Computed values

Compound	System	Theory	Remark	Core-level Co 2p3/2 binding energy (from the Fermi level, calibrated to one measured line) [eV]
bare Co(0001)	surface Co atom (bonded to 9 Co, and to C of the adsorbate; 0.2 Å above the adsorbate-free surface's top heavy atom; one of 2 alike) beside reacted W(CO)6 (split into C5O5W (on Co) and CO (on Co)), coverage 1.19 per nm²	PBEsol ΔSCF on r2SCAN+rVV10 geometries	its lab check passed, but had no case like this; its calibration, in a metal, may not carry over; other products may be lower; about the mean of a spin-split line	778.14